Computed values

As measured, Fe3O4 (Fd-3m) has an ordered moment of 3.7 μB (powder, for Fe, 298 K, B (octahedral) site, room temperature uncertain). Within PBE0, magnetite (Fe3O4) is found to have a spin magnetic moment μ_S on the iron atom of 4.00 μ_B.

Fe2Ge3 (P-4c2) was studied in vdW-DF-cx, where its spin magnetic moment μ_S on the iron atom equals 0.00 μ_B.

As measured, MgFe2O4 (spinel, Fd-3m) has an ordered moment of 2.48 μB (for Fe, Fe3+ on octahedral B site, 14 mol% Mg on A sites, neutron diffraction). inverse spinel MgFe2O4 (Imma) (on the r2SCAN+U structure) was studied in r2SCAN with its own U and V, where its spin magnetic moment μ_S on the iron atom equals 4.00 μ_B.

Experiment gives Ca2Fe2O5 (Pnma) an ordered moment of 4.5 μB (for Fe, 4.2 K). brownmillerite-type Ca2Fe2O5 was studied in optB86b-vdW, where its spin magnetic moment μ_S on the iron atom equals 3.44 μ_B.